First-principles data

According to DFT-PBEsol, HfVC (#69) (remark: without LO-TO splitting) has an ω$_{max}$(Γ) of 594 cm^-1. According to rev-vdW-DF2, TiWVC$_{3}$ (#156) ((10-10) in-plane biaxial strain of -1%) has an electronic DOS in a window of about ±0.2 eV centered on the Fermi energy of 0.467 states/eV per atom. At the DFT-r2SCAN level, EuZn2GaSi (I4mm) shows a cell volume per atom of 18.6 Å3/atom. At the DFT-r2SCAN level, Sc2Au2CuZnAl2 (P-4m2) shows an electronic DOS in a window of about ±0.2 eV centered on the Fermi energy of 0.221 states/eV per atom. At the DFT-HSE06 level, K$_{3}$LiO$_{2}$ (#72) shows a cell volume per atom of 19.9 Å3/atom. According to DFT-r2SCAN, Sc$_{2}$ZnIn (#225) (lattice parameters set to Sc$_{2}$ZnAl values) has an electronic DOS in a window of about ±0.2 eV centered on the Fermi energy of 0.688 states/eV per atom, a mean Fermi speed of 2.982 10⁵ m/s, an isotropically averaged Drude plasma energy of 3.225 eV and a ρ$_{0λ}$ averaged over transport directions of 16.81 10⁻¹⁶ Ω m². According to PET-MAD-S 1.6 (machine-learned potential), KLiCdS$_{2}$ (#156) has a softest optical mode frequency at q = 0 (negative if unstable) of 80.91 cm^-1. According to DFT (LDA), HgSbP (#156) has an E$_{f}$ of 0.09 eV per atom.